Calculated properties

Calculations on a neutral Hf vacancy in HfTi3N4 (space group P4/mmm) (32-atom cell, from the pure elements) with PBEsol (remark: doubtful) yield an energy of formation of 3.80 eV.
With PBE, we obtain for a neutral Mo vacancy in 2H-MoTe2 (space group P63/mmc) (24-atom cell, Mo-rich) (remark: doubtful: it includes the strain energy of another functional's geometry) an energy of formation of 2.88 eV.
With optB88-vdW, we obtain for a neutral Se vacancy (site 1 of 4) in NbMoSe4 (space group P-3m1) (36-atom cell, from the pure elements) (remark: doubtful: it includes the strain energy of another functional's geometry) an energy of formation of 2.38 eV.
Calculations on a neutral vacant N site (next to 6 Sc) in YSc₂N₃ (space group P4/mmm) (48-atom supercell, referenced to the pure elements) with r²SCAN+rVV10 (remark: doubtful: it includes the strain energy of another functional's geometry) yield an energy of formation of 4.05 eV.
With r2SCAN, we obtain for a neutral vacant Mo site (site 1 of 2) in ordered TaMoAs₀.₅P₁.₅ (space group Cm) (24-atom supercell, referenced to the pure elements) an energy of formation of 2.41 eV.
With PET-OMat-S (machine-learned potential), we obtain for a neutral Al interstitial in ordered In₀.₂₅Ga₀.₅Al₀.₂₅Sb (space group R3m) (32-atom supercell, referenced to the pure elements) an energy of formation of 1.02 eV.
Calculations on a neutral vacant O site (site 1 of 4) in ordered Sn₀.₇₅Ge₀.₂₅O₂ (space group P2/m) (24-atom supercell, referenced to the pure elements) with PBE yield an energy of formation of 3.85 eV.
Calculations on a neutral Zr-on-Sr antisite in SrZrAs2 (space group R-3m) (28-atom cell, from the pure elements) with PET-OMAD-S (machine-learned potential) yield an energy of formation of 0.72 eV.
Calculations on a neutral Zn-on-Hg antisite defect (site 2 of 2) in ordered Cd₀.₂₅Hg₀.₅Zn₀.₂₅Te (space group I4̄) (32-atom supercell, referenced to the pure elements) with PBE (remark: doubtful: it includes the strain energy of another functional's geometry) yield an energy of formation of -0.40 eV.
With AM05, we obtain for a neutral vacant C site (site 2 of 2) in Si₄CGe₃ (space group Pm) (32-atom supercell, referenced to the pure elements) (remark: doubtful: it includes the strain energy of another functional's geometry) an energy of formation of 0.16 eV.
Calculations on a neutral vacant O site (site 3 of 4) in TaNbO₅ (space group C2/m) (28-atom supercell, referenced to the pure elements) with LAK (remark: doubtful: it includes the strain energy of another functional's geometry) yield an energy of formation of 5.04 eV.
Calculations on a neutral vacant Ge site (site 6 of 15) in ordered Sn₀.₀₆₂₅Ge₀.₉₃₇₅ (space group P3m1) (supercell of 48 atoms, under tin-rich conditions) with r2SCAN yield an energy of formation of 2.84 eV.
With SevenNet-0 (machine-learned potential), we obtain for a neutral vacant Ge site in a sheet of GeBi₂Te₄ (+1% equibiaxial in-plane strain on a 28-atom cell, with the pure elements as reservoirs) an energy of formation of 0.74 eV.
Calculations on a neutral Sn-on-Si antisite (site 4 of 4) in SnSi4Ge5 (space group Cm) (30-atom cell, from the pure elements) with LDA yield an energy of formation of 0.24 eV.
With optB88-vdW, we obtain for a neutral Ge vacancy in germanium-I (32-atom supercell, referenced to the pure elements) (remark: doubtful: it includes the strain energy of another functional's geometry) an energy of formation of 1.64 eV. Measurements on Ge (Fd-3m) find a vacancy formation energy of 2 eV (quenching).
With SevenNet-0 (machine-learned potential), we obtain for a neutral As-on-Fe antisite in SrFe2As2 (space group I4/mmm) (25-atom cell, from the pure elements) an energy of formation of 1.37 eV.
Calculations on a neutral Cd-on-Ca antisite defect in CaCdSi₂O₆ (space group C2/c) (40-atom supercell, referenced to the pure elements) with r2SCAN yield an energy of formation of 4.57 eV.
With AM05, we obtain for a neutral Si-on-C antisite defect in CSi₅N₈ (space group I4̄) (56-atom supercell, referenced to the pure elements) (remark: doubtful: it includes the strain energy of another functional's geometry) an energy of formation of -5.32 eV.
With PBEsol+D3(BJ), we obtain for a neutral vacant Te site in ordered In₀.₅Ga₀.₅Se₀.₇₅Te₀.₂₅ (space group P3m1) (32-atom supercell, -3% in-plane biaxial strain, (0001)-oriented in the ordered crystal's frame, pure-element reservoirs) (remark: doubtful: it includes the strain energy of another functional's geometry) an energy of formation of 0.69 eV.
Calculations on a neutral S-on-Cu antisite defect in sulvanite-type copper tantalum sulfide (space group P4̄3m) (32-atom supercell, referenced to the pure elements) with PBE yield an energy of formation of 1.64 eV.
Calculations on a neutral vacant Y site (site 1 of 2) in ordered YSc₀.₅Ga₀.₅N₂ (space group R3m) (32-atom supercell, referenced to the pure elements) with PBEsol yield an energy of formation of 8.87 eV.
Calculations on a neutral vacant P site in SrSnP (space group P4/nmm) (24-atom supercell, referenced to the pure elements) with PET-MAD-S 1.6 (machine-learned potential) yield an energy of formation of 1.33 eV.
Calculations on a neutral Sc-on-Ga antisite defect (site 1 of 2) in ScGa₂Al₃N₆ (space group Cm) (36-atom supercell, referenced to the pure elements) with LDA (remark: doubtful: it includes the strain energy of another functional's geometry) yield an energy of formation of -2.30 eV.
Calculations on a neutral Al vacancy (site 2 of 3) in InGa2Al3N6 (space group P3m1) (36-atom cell, from the pure elements) with LDA (remark: doubtful: it includes the strain energy of another functional's geometry) yield an energy of formation of 9.05 eV.